PBEsol on r2SCAN geometries predicts that the indium interstitial (In_i) in NbSi2 (space group P6222, No. 180) (remark: not checked against measurements; it pushes an atom of Si off its site) has a heat of solution of In from bulk indium of 4.83 eV.
DD-r2SCAN predicts that a lithium–iron defect pair (Li_i–Fe_Ga) in monoclinic Ga2O3 (energetically preferred configuration in each charge state) (remark: the supercell may bias an open shell's anisotropy; not checked against measurements) has a lowest of the three principal elastic dipole components, charge +1, Fermi level pinned to the VBM (positive = lattice dilation) of 3.9 eV, an intermediate principal value of the elastic dipole tensor (positive = expansive) for charge state +1, Fermi level at the VBM of 7.4 eV and an elastic dipole tensor, max. principal value (q = +1, EF at VBM, > 0 for expansion) of 14.1 eV.
HSE06 hybrid DFT predicts that W on Al's site in wurtzite AlN (space group P63mc) (net spin 0 μB at charge +3 and 1 μB at charge +2) (remark: such barriers missed their lab check, and real ones can be far lower) has a classical activation energy for hole capture at charge +2, from the CC diagram of 0.22 eV and a nonradiative hole capture barrier in the Marcus approximation, charge state +2 before capture of 0.21 eV.
rev-vdW-DF2 predicts that the band of the Cu-O stretch of O bonded to Cu and Mo (one mode per cell) at the reacting site after the step MoO2Cl2 → MoO2Cl* + Cl* on pristine Cu(100) slab (cell area 1.0 nm²) (remark: not checked against measurements; the product may have lower forms) has an IR intensity per cell from the dynamic dipole normal to the surface of 1.0 km/mol.